Calculated properties

[transition-state theory on optB88-vdW//r2SCAN+rVV10] OH-terminated amorphous Al2O3 (7.2 OH nm⁻²), MoCl5 adsorbed on a full inhibitor layer of pyrrole (bound by pyrrole + OH* → C4H4N* + H2O; 2.7 per nm²), cell footprint 1.11 nm² (remark: not checked against measurements; one patch of a glass that a learned potential made; the slab has a lower form; with estimated vibrations): Arrhenius activation energy of molecular desorption at 400 °C = 1.44 eV, base-10 logarithm of the rate constant for desorption of the intact molecule in s⁻¹ at 250 °C = 5.5, base-10 logarithm of the rate constant for desorption of the intact molecule in s⁻¹ at 400 °C = 8.6, base-10 logarithm of the rate constant for desorption of the intact molecule in s⁻¹ at 550 °C = 10.6
[r2SCAN+rVV10] 180° polarization domain wall on (11-20) in wurtzite-structure AlN, IDB with armchair geometry (remark: this method missed its lab check): dilatation normal to the domain wall = 4 pm
[r2SCAN on r2SCAN+rVV10 geometries] α-cristobalite SiO2(101) surface with 4.9 single silanol groups per nm², adsorbed product of the step O-GaMe2* + O3 → O-GaMe(CH2-OOOH)* (earlier: GaMe3 binds at O-H and loses Me as CH4), θ = 0.61 nm⁻² (remark: the product may have lower forms): adsorbate-induced vacuum level shift relative to the adsorbate-free surface = 0.04 eV
[B2GP-PLYP-D3(BJ)//ωB97X-D3(BJ)] the gas-phase dissociative ionization e⁻ + RhH(chd) → RhH⁺ + chd + 2 e⁻, chd: 1,3-cyclohexadiene (remark: not checked against measurements): 0 K thermochemical limit for the reaction = 10.95 eV
[scalar-relativistic r2SCAN] isolated neutral Cr–Zr diatomic system, lowest-energy state found, classical scattering from the repulsive branch, Cr incident on Zr at rest, as a function of laboratory energy (remark: not checked against measurements): nuclear stopping cross section per target atom at a projectile energy of 157 eV = 262 eV Å², nuclear stopping cross section per target atom at a projectile energy of 471 eV = 512 eV Å², nuclear stopping cross section per target atom at a projectile energy of 1570 eV = 964 eV Å², nuclear stopping cross section per target atom at a projectile energy of 4710 eV = 1470 eV Å²
[r2SCAN] non-crystalline Ga2O3, O atom (bonded to 3 Ga; 3.30 Å from the defect) at an O vacancy holding one H (charge -1; as H on metal; the missing O was bonded to 3 Ga; nearest metals Ga at 1.3 Å, Ga at 1.8 Å, Ga at 2.5 Å, Ga at 3.0 Å and Ga at 3.1 Å) (remark: not checked against measurements; a learned potential made the glass; metals trap two of the electrons, and in HSE06 such forms are almost never as stable as charge +1; without the cell's charged background, about 0.2 eV higher per unit of positive charge; with the core hole its sign may differ): O 1s binding energy shift in the initial-state approximation, relative to the O mean in the pristine film = -0.39 eV, O 1s binding energy shift in the initial-state approximation, relative to the same atom without the defect = -0.45 eV
[PBE0-D3(BJ)//ωB97X-D3(BJ)] loss of Cl⁻ from AlCl2(NC4H8) on gas-phase electron attachment to leave neutral AlCl(NC4H8), ligand: pyrrolidino (remark: not checked against measurements): 0 K thermochemical limit for the reaction = 1.45 eV
[r2SCAN] InGaZnO4 (P2/m), N_O-Li_Zn associate, Ga and Zn ordered in rows, charge +3, C1 symmetry, local vibrational mode: the 2nd highest of 3 found about its light atoms, an asymmetric O-N-O stretch (remark: further local modes may be missing): KE(defect N)/KE(mode) = 0.59, fraction of the mode's kinetic energy on one O atom 1.40 Å from the defect N atom = 0.20, fraction of the mode's kinetic energy on one O atom 1.33 Å from the defect N atom = 0.11, KE(defect Li)/KE(mode) = 0.03